DFT results

GGA-PBEsol gives N at the Ir(111)/TiN(001) coincidence interface (1 solute per 1.02 nm², 16:11 surface unit cell match, twist angle 4.3°, TiN strain 3.6% and 0.3%) (remark: not checked against measurements; an idealized interface, with no sites tried inside the TiN) an E<sub>seg</sub>,min (from a bulk Ir interstitial site, negative if bound) of -2.23 eV.

ωB97M-V//r²SCAN+rVV10 gives the reaction Ga(CH3)2* + F* + CH4(g) → Ga(CH3)3* + HF(g) at a top Ga atom (originally bonded to 5 F) on amorphous GaF<sub>3</sub> (a-GaF<sub>3</sub>) (cell area 1.39 nm²) (remark: not checked against measurements; a state may be metastable; one site of one small amorphous model) a reaction energy of the ligand's uptake of 1.56 eV.

r²SCAN+rVV10 predicts that a coherent, periodic multilayer of rock-salt-type MgO and BeO with layers parallel to (110) (P21/m phase, stress-free 2/1 cation-layer sequence, a ≤ b along the pseudocubic axes) (remark: not checked against measurements) has a cell length a of 4.089 Å, a unit-cell edge length b of 4.089 Å, a c of 4.304 Å, a unit-cell volume per formula unit (V/Z) of 17.94 Å^3 and a max(abs(α − 90°), abs(β − 90°), abs(γ − 90°)) of 2.5 deg.

optB88-vdW//rev-vdW-DF2 predicts that the reaction Rh(acac)(CO)2* → Rh(CH3C(O)CHC(CH2)O)(CO)2* + H* on Rh(111) precovered with 10.2 Si per nm² (1.57 nm² cell, acac: acetylacetonate) (remark: the same calculation in rev-vdW-DF2 missed its lab check on clean surfaces' barriers; it binds differently on the clean surface) has a ΔE<sub>TS</sub> relative to the clean surface (gas-phase reference for both) of 0.88 eV.